Within SevenNet-0 (machine-learned potential), InGaAlN₃ (Cm) (+3% uniaxial strain parallel to [100]) is found to have an energy relative to the unstrained cell of 7.214 meV/atom and a uniaxial stress, positive in tension of 6.066 GPa.
Within PBE, cristobalite-type germanium dioxide (P4₁2₁2) ((001) biaxial strain, ε = -1.6%) is found to have an energy relative to the unstrained cell of 1.385 meV/atom and a mean in-plane stress, positive in tension of -0.700 GPa.